Calculated properties

We ran r2SCAN shifted to the HSE06 gap on KO12P4Rh (C2/m) and found that its direct absorption onset at α = 1 μm⁻¹ is 4.11 eV, its calculated absorption onset relative to the band gap is 0.06 eV, its direct absorption onset at α = 10 μm⁻¹ is 6.13 eV, its optical absorption coefficient for vertical transitions at a wavelength of 589 nm is 0.00 per μm and its photovoltaic efficiency limit of a 0.5 μm film from direct optical transitions is 0.0 %.
We ran r2SCAN meta-GGA on CrFe5 (C2/m) and found that its ΔE_f is 0.1 eV/atom.
We ran r2SCAN+U on Ag2CoF8Tl (P2/m) and found that its Co 3d PDOS per atom integrated over occupied states is 6.7, its normalized first moment of the occupied Co 3d projected density of states about the VBM is -5.60 eV, its F 2p PDOS per atom integrated over occupied states is 5.6 and its normalized first moment of the occupied F 2p projected density of states about the VBM is -4.00 eV.
We ran r2SCAN meta-GGA on AsNaO5Pd (C2/c) and found that its intraband plasma frequency is 0.85 eV, its rms Fermi velocity ⟨v_F²⟩^(1/2) is 1.27 ×10⁵ m/s, its bulk resistivity × electron mean free path is 91.8 ×10⁻¹⁶ Ω m², its minimum plasma energy ħω_p is 0.78 eV, its maximum Drude plasma frequency is 0.96 eV and its ρ × λ (best axis) is 74.7 ×10⁻¹⁶ Ω m².
When AgBrCl2Pb (P21/m) is calculated with r2SCAN+rVV10, the magnitude of the Br quadrupole coupling constant is 98.1 MHz and the Br NQR frequency ν_NQR (highest line) is 50.0 MHz.
We ran r2SCAN+rVV10 on Cu3STe (P21/m) (remark: metallic, and in good metals electrons carry most of the heat) and found that its bulk modulus divided by modulus of rigidity is 3.34, its longitudinal sound velocity is 3.43 km s⁻¹, its shear sound velocity is 1.59 km s⁻¹, its average speed of sound is 1.79 km s⁻¹, its Debye temperature (Θ_D) is 203 K and its κ_L,min is 0.53 W m-1 K-1.
When Au2EuGe2 (I4/mmm) is calculated with r2SCAN meta-GGA, the electronic density of states N(E_F) with SO coupling is 0.55 per eV per atom.
We ran r2SCAN meta-GGA on Au9PdPt2 (P4/mmm) and found that its Fermi-level density of states is 0.35 per eV per atom.
We ran r2SCAN meta-GGA on CaCo2RhSi2 (Imma) and found that its mean atoms-in-molecules (AIM) basin volume for Ca is 12.6 Å^3, its mean atoms-in-molecules (AIM) basin volume for Co is 14.2 Å^3, its mean atoms-in-molecules (AIM) basin volume for Rh is 19.7 Å^3 and its mean atoms-in-molecules (AIM) basin volume for Si is 12.3 Å^3.
We ran r2SCAN meta-GGA on MgCrIr2 (P4/mmm) and found that its electronic density of states N(E_F) with SO coupling is 0.27 per eV per atom and its cohesive energy per atom with spin-orbit coupling (SOC) is 4.79 eV/atom.
When Hg3Li8 (R-3m) is calculated with r2SCAN meta-GGA, the real part of the dielectric function at 633 nm is -16 and the ε_2 at 633 nm is 3.4.
When CdCs2Sn (Cmcm) is calculated with r2SCAN meta-GGA, the effective mass of electrons is 0.56 mₑ.
When GdNiZn (P-62m) is calculated with r2SCAN meta-GGA, the maximum ρλ over the transport axes is 24.4 ×10⁻¹⁶ Ω m².
When Ba2PtSi (P21/m) is calculated with r2SCAN meta-GGA, the imaginary part of the dielectric constant due to interband transitions at 0.5 eV is 20, the imaginary part of the dielectric constant due to interband transitions at 0.75 eV is 16, the imaginary part of the dielectric constant due to interband transitions at 1 eV is 17, the imaginary part of the dielectric constant due to interband transitions at 1.25 eV is 15, the imaginary part of the dielectric constant due to interband transitions at 1.5 eV is 15 and the imaginary part of the dielectric constant due to interband transitions at 2 eV is 11.
We ran r2SCAN meta-GGA on Al4Cu3InLa2 (P-4m2) and found that its Fermi-level density of states is 0.40 per eV per atom.
We ran r2SCAN meta-GGA on Sr2Ir2Ge (C2/c) and found that its intraband plasma frequency is 1.77 eV, its rms Fermi velocity ⟨v_F²⟩^(1/2) is 3.70 ×10⁵ m/s, its bulk resistivity × electron mean free path is 63.7 ×10⁻¹⁶ Ω m², its minimum plasma energy ħω_p is 1.11 eV, its maximum Drude plasma frequency is 2.55 eV and its ρ × λ (best axis) is 33.6 ×10⁻¹⁶ Ω m².